## HfMoCN [P3m1]
MACE-MPA-0 (machine-learned potential) results
minimum optical phonon frequency ω_min at the Γ point (imaginary modes negative): 80.26 cm^-1

## half-Heusler ZrNiSn [F-43m]
MS2 results
minimum optical phonon frequency ω_min at the Γ point (imaginary modes negative): 201.5 cm^-1